Formula & Symmetry & Method & Remark & Result \\
\hline
Bi$_{2}$OSe$_{2}$ & P4/nmm & HSE06 + SOC & - & undoped electrical conductivity over relaxation time at 300 K 0.00098 ×10¹⁸ per Ω m s; undoped electrical conductivity over relaxation time at 600 K 0.19 ×10¹⁸ per Ω m s; undoped electrical conductivity over relaxation time at 900 K 1.3 ×10¹⁸ per Ω m s \\
tetragonal BaN$_{2}$Ti & P4/nmm & r2SCAN + SOC & The undoped crystal's own electrons and holes change the coefficient by 10 μV/K or more up to 10¹⁸ per cm³ at 900 K, and the second set's often at heavier doping and lower temperature too. Those values hang on the gap, and on giving electrons and holes the same relaxation time. r2SCAN usually makes a gap too narrow. HSE06 gives these bands a gap of 1.74 eV & undoped electrical conductivity over relaxation time at 600 K 0.0013 ×10¹⁸ per Ω m s; undoped electrical conductivity over relaxation time at 900 K 0.049 ×10¹⁸ per Ω m s \\
InBa$_{2}$SbS$_{5}$ & Cmc2$_{1}$ & HSE06 + SOC & - & undoped electrical conductivity over relaxation time at 900 K 9.4e-05 ×10¹⁸ per Ω m s \\
YbZn2As2 & P-3m1 & r2SCAN + SOC & The undoped crystal's own electrons and holes change the coefficient by 10 μV/K or more up to 10²¹ per cm³ at 300 K, up to 10²¹ at 600 K and up to 10²¹ at 900 K, and the second set's often at heavier doping and lower temperature too. Those values, of which some even have their sign reversed, hang on the overlap, and on giving electrons and holes the same relaxation time. r2SCAN can close a real gap. HSE06 gives these bands a gap of 0.55 eV; The holes are so heavy that they may hop rather than move in bands, which the calculation assumes & σ$_{aa}$/τ at zero doping and T = 300 K 63 ×10¹⁸ per Ω m s; σ$_{aa}$/τ at zero doping and T = 600 K 110 ×10¹⁸ per Ω m s; σ$_{aa}$/τ at zero doping and T = 900 K 160 ×10¹⁸ per Ω m s; relaxation-time-normalized electrical conductivity of the undoped crystal parallel to the c axis at 300 K 12 ×10¹⁸ per Ω m s; relaxation-time-normalized electrical conductivity of the undoped crystal parallel to the c axis at 600 K 18 ×10¹⁸ per Ω m s; relaxation-time-normalized electrical conductivity of the undoped crystal parallel to the c axis at 900 K 21 ×10¹⁸ per Ω m s \\
Mg$_{3}$LaSb$_{3}$ & R-3 & r2SCAN + SOC & The undoped crystal's own electrons and holes change the coefficient by 10 μV/K or more up to 10¹⁸ per cm³ at 900 K, and the second set's often at heavier doping and lower temperature too. Those values hang on the gap, and on giving electrons and holes the same relaxation time. r2SCAN usually makes a gap too narrow. HSE06 gives these bands a gap of 0.97 eV & undoped electrical conductivity over relaxation time at 600 K 0.0013 ×10¹⁸ per Ω m s; undoped electrical conductivity over relaxation time at 900 K 0.041 ×10¹⁸ per Ω m s \\
IrTaSi & Pnma & HSE06 + SOC & - & undoped electrical conductivity over relaxation time at 300 K 63 ×10¹⁸ per Ω m s; undoped electrical conductivity over relaxation time at 600 K 64 ×10¹⁸ per Ω m s; undoped electrical conductivity over relaxation time at 900 K 65 ×10¹⁸ per Ω m s \\
In$_{4}$SeS$_{5}$ & Pmmn & r2SCAN + SOC & The undoped crystal's own electrons and holes change the coefficient by 10 μV/K or more up to 10¹⁹ per cm³ at 900 K, and the second set's often at heavier doping and lower temperature too. Those values hang on the gap, and on giving electrons and holes the same relaxation time. r2SCAN usually makes a gap too narrow. HSE06 gives these bands a gap of 1.27 eV & σ$_{aa}$/τ at zero doping and T = 600 K 0.0019 ×10¹⁸ per Ω m s; σ$_{aa}$/τ at zero doping and T = 900 K 0.052 ×10¹⁸ per Ω m s; undoped electrical conductivity over relaxation time along the b axis at 600 K 0.0026 ×10¹⁸ per Ω m s; undoped electrical conductivity over relaxation time along the b axis at 900 K 0.066 ×10¹⁸ per Ω m s; relaxation-time-normalized electrical conductivity of the undoped crystal parallel to the c axis at 600 K 0.0021 ×10¹⁸ per Ω m s; relaxation-time-normalized electrical conductivity of the undoped crystal parallel to the c axis at 900 K 0.056 ×10¹⁸ per Ω m s \\
Sr3Mg2Cu2Sb4 & P-3m1 & r2SCAN + SOC & The undoped crystal's own electrons and holes change the coefficient by 10 μV/K or more up to 10¹⁸ per cm³ at 600 K and up to 10¹⁹ at 900 K, and the second set's often at heavier doping and lower temperature too. Those values hang on the gap, and on giving electrons and holes the same relaxation time. r2SCAN usually makes a gap too narrow. HSE06 gives these bands a gap of 0.60 eV & undoped electrical conductivity over relaxation time at 300 K 0.0031 ×10¹⁸ per Ω m s; undoped electrical conductivity over relaxation time at 600 K 0.22 ×10¹⁸ per Ω m s; undoped electrical conductivity over relaxation time at 900 K 1.1 ×10¹⁸ per Ω m s \\
Pd$_{2}$KO$_{3}$ & R-3m & r2SCAN + SOC & The undoped crystal's own electrons and holes change the coefficient by 10 μV/K or more up to 10¹⁹ per cm³ at 600 K and up to 10²⁰ at 900 K, and the second set's often at heavier doping and lower temperature too. Those values hang on the gap, and on giving electrons and holes the same relaxation time. r2SCAN usually makes a gap too narrow. HSE06 gives these bands a gap of 1.71 eV & undoped electrical conductivity over relaxation time at 300 K 0.00030 ×10¹⁸ per Ω m s; undoped electrical conductivity over relaxation time at 600 K 0.094 ×10¹⁸ per Ω m s; undoped electrical conductivity over relaxation time at 900 K 0.71 ×10¹⁸ per Ω m s \\
Hf3Ir5B2 & P4/mbm & r2SCAN + SOC & The undoped crystal's own electrons and holes change the coefficient by 10 μV/K or more up to 10²¹ per cm³ at 300 K, up to 10²¹ at 600 K and up to 10²¹ at 900 K, and the second set's often at heavier doping and lower temperature too. Those values, of which some even have their sign reversed, hang on the overlap, and on giving electrons and holes the same relaxation time. r2SCAN can close a real gap. HSE06 gives these bands no gap & undoped electrical conductivity over relaxation time at 300 K 470 ×10¹⁸ per Ω m s; undoped electrical conductivity over relaxation time at 600 K 470 ×10¹⁸ per Ω m s; undoped electrical conductivity over relaxation time at 900 K 470 ×10¹⁸ per Ω m s \\
RhTaSi & Pnma & r2SCAN + SOC & The undoped crystal's own electrons and holes change the coefficient by 10 μV/K or more up to 10²¹ per cm³ at 300 K, up to 10²¹ at 600 K and up to 10²¹ at 900 K, and the second set's often at heavier doping and lower temperature too. Those values hang on the overlap, and on giving electrons and holes the same relaxation time. HSE06 gives these bands no gap & σ$_{aa}$/τ at zero doping and T = 300 K 46 ×10¹⁸ per Ω m s; σ$_{aa}$/τ at zero doping and T = 600 K 48 ×10¹⁸ per Ω m s; σ$_{aa}$/τ at zero doping and T = 900 K 51 ×10¹⁸ per Ω m s; undoped electrical conductivity over relaxation time along the b axis at 300 K 68 ×10¹⁸ per Ω m s; undoped electrical conductivity over relaxation time along the b axis at 600 K 73 ×10¹⁸ per Ω m s; undoped electrical conductivity over relaxation time along the b axis at 900 K 79 ×10¹⁸ per Ω m s \\
silver copper sulfide & Pnma & r2SCAN + SOC & The undoped crystal's own electrons and holes change the coefficient by 10 μV/K or more up to 10¹⁸ per cm³ at 600 K and up to 10¹⁹ at 900 K, and the second set's often at heavier doping and lower temperature too. Those values, of which some even have their sign reversed, hang on the gap, and on giving electrons and holes the same relaxation time. r2SCAN usually makes a gap too narrow. HSE06 gives these bands a gap of 1.23 eV & undoped electrical conductivity over relaxation time at 300 K 7.8e-06 ×10¹⁸ per Ω m s; undoped electrical conductivity over relaxation time at 600 K 0.015 ×10¹⁸ per Ω m s; undoped electrical conductivity over relaxation time at 900 K 0.26 ×10¹⁸ per Ω m s \\